optB88-vdW run on MoSnS4 (R3m) finished: computed energy band gap = 0.00 eV
HSE03 run on ordered W0.5Mo0.5Si2 (P4/nmm) finished: average volume per atom = 13.3 Å³ per atom
DFT (PBEsol) run on Ni2Fe3MnGe2 (Fmmm) finished: lowest zone-center optical phonon frequency (negative if imaginary) = 85.30 1/cm
DFT (PBEsol) run on PdKRbBr4 (Pmmm), +1.12% [001]/[100] shear strain (remark: without LO-TO splitting) finished: highest Γ-point phonon frequency = 257 1/cm
DFT (PBEsol) run on Al2CO (aluminium monoxycarbide) (P-4m2), under biaxial strain of +1% in the (001) plane (remark: without LO-TO splitting) finished: highest Γ-point phonon frequency = 794 1/cm
DFT (PBEsol) run on Nb2VMn3Al6 (Imm2) (remark: doubtful: the gap is so narrow that the bands may be inverted) finished: effective mass of electrons = 0.57 m₀
DFT (r2SCAN) run on Pt2Si (diplatinum silicide) (Immm), lattice fixed to that of Cu2Si finished: DOS within ~0.2 eV of EF = 0.519 states/eV per atom
hybrid DFT (HSE06) run on GaB2NP2 (P3m1), on the lattice of GaB2NAs2 finished: computed energy band gap = 1.50 eV
PET-OMat-S (machine-learned potential) run on Ta2Y2GeSi (P4mm) finished: average volume per atom = 21.0 Å³ per atom
WC run on Mg2Cs2PSb (P4mm) finished: computed smallest valence-to-conduction band gap at the same k-point = 1.055 eV
hybrid DFT (HSE06) run on Al3GaP3Sb (Cm), under uniaxial strain of -1% in the [010] direction finished: computed smallest valence-to-conduction band gap at the same k-point = 0.960 eV, strain energy Es = 0.869 meV/atom, uniaxial tensile stress (negative in compression) = -1.245 GPa
vdW-DF2 run on Ga4SiGeS2 (I-4) finished: computed energy band gap = 0.00 eV
PET-OMAD-S (machine-learned potential) run on Sn2Mg2PAs3 (C2) finished: bulk modulus B0 = 52 GPa
hybrid DFT (HSE06) run on ZnSiSe3 (R-3) finished: bulk modulus B0 = 29 GPa
mBEEF run on In3MgBa2 (Cm), under biaxial strain of +0.75% in the (001) plane finished: computed energy band gap = 0.00 eV
SCAN run on BaAsBS4 (C2/m) (remark: doubtful: it includes the strain energy of another functional's geometry) finished: E_f = -1.05 eV per atom